Simulation summary

Task: estimate the r²SCAN result for CsMgTeBr [P21/c].
Answer: self-trapping energy E_ST of a hole 0.61 eV and depth of the in-gap state of the self-trapped hole 1.58 eV